Computed values

crystal & functional & remark & result \\
\hline
reaction TiH(N(CH3)2)2Cl* + H* → Ti(N(CH3)2)2Cl* + H2* on Al-terminated Al3Ti(110) & harmonic transition-state theory on optB88-vdW//rev-vdW-DF2 & the same calculation in rev-vdW-DF2 missed its lab check on barriers; the saddle is only one stage's, and another may be higher; DFT didn't follow the whole path & common logarithm of the rate constant of the forward reaction in s⁻¹ per site, at 200 °C and unit coverages 4.4; common logarithm of the rate constant of the forward reaction in s⁻¹ per site, at 300 °C and unit coverages 5.9; common logarithm of the rate constant of the forward reaction in s⁻¹ per site, at 400 °C and unit coverages 7.0; log10 of the reverse rate coefficient in s⁻¹ per surface site at 300 °C, for unit coverages of the reacting species 5.4 \\
the reaction MoH(CO)* → MoH* + CO* on Mo(110) & harmonic transition-state theory on optB88-vdW//rev-vdW-DF2 & the same calculation in rev-vdW-DF2 missed its lab check on barriers & base-10 logarithm of the forward reaction rate constant in s⁻¹ at 200 °C 7.1; base-10 logarithm of the forward reaction rate constant in s⁻¹ at 300 °C 8.2; base-10 logarithm of the forward reaction rate constant in s⁻¹ at 400 °C 8.9; log10 of the reverse rate coefficient in s⁻¹ per surface site at 300 °C, for unit coverages of the reacting species 11.8 \\